Computed values

When neutral antisite Se on the Te sublattice in a sheet of ordered GaTe₀.₅Se₀.₅ (supercell size: 36 atoms) is calculated with DFT (LDA) (remark: doubtful), the ionization potential is 5.62 eV.
We ran HSEsol on the (11-20) surface of MgCdS2 (R3m) (4.1 Å film) and found that its ionization potential is 7.12 eV.
When a neutral Se-on-Ga antisite (next to 1 Al, 2 S and 1 Se) in a sheet of AlGa5Se3S3 (36-atom cell) is calculated with DFT (LDA) (remark: doubtful), the ionization potential is 5.63 eV.
We ran optB86b-vdW on the ordered Sn₀.₅Si₀.₂₅Ge₀.₂₅ (110) surface (Imm2) (film thickness: 12.4 Å, termination: H) and found that its ionization potential is 4.77 eV.
We ran DFT-PBEsol on the InTe (101) surface (I4/mcm) (8.1 Å slab) and found that its ionization potential is 4.25 eV.
We ran PBE+D3(BJ) on an ultrathin sheet of HfZr₂S₆ (C2/m) (2 monolayers) and found that its ionization potential is 6.36 eV.
When a (001) surface slab of ZrSiO₄ (thickness t ≈ 13 Å) is calculated with HSE06@PBE, the ionization potential is 8.72 eV.
When the GaN (101̄0) surface (13.8 Å slab) is calculated with DFT (LDA), the ionization potential is 6.06 eV. In the lab, GaN (P63mc) shows an ionisation energy of 7.5 eV (p-type; sum of electron affinity and band gap).
When the ordered PbS₀.₇₅Se₀.₂₅ (101̄0) surface (R3̄m) (4.9 Å slab) is calculated with DFT-PBE, the ionization potential is 4.75 eV.
When the (11-20) surface of Hg4ZnSeTe4 (R3m) (9.0 Å film) is calculated with DFT-r2SCAN, the ionization potential is 5.21 eV.
When the Be₃HgS₂Se₂ (112̄0) surface (R3m) (9.1 Å slab) is calculated with DFT-PBEsol, the ionization potential is 5.30 eV.
When a sheet of NbSeSBr2 (P-1) (1 layer) is calculated with HSE06@PBE, the ionization potential is 5.56 eV.